First-principles data

## gas-phase ion-pair formation e⁻ + SeMeCl → SeMe⁺ + Cl⁻ + e⁻
r2SCAN-D4//ωB97X-D3(BJ) results
remark: not checked against measurements
thermochemical onset at 0 K: 7.88 eV

## gas-phase dissociative electron attachment e⁻ + ZnMeF → ZnMe⁻ + F
r2SCAN-D4//ωB97X-D3(BJ) results
remark: not checked against measurements
thermochemical onset at 0 K: 4.76 eV

## reaction Rh(SiH3)(CO)2(g) + e⁻ → Rh(SiH3)(CO)⁻(g) + CO(g)
B2GP-PLYP-D3(BJ)//ωB97X-D3(BJ) results
remark: not checked against measurements
thermochemical onset at 0 K: 0.32 eV

## gas-phase electron-impact dissociative ionization ZrClI + e⁻ → Cl⁺ + ZrI + 2e⁻
r2SCAN-D4//ωB97X-D3(BJ) results
remark: not checked against measurements; a ground state's spin is unsure
thermochemical onset at 0 K: 18.28 eV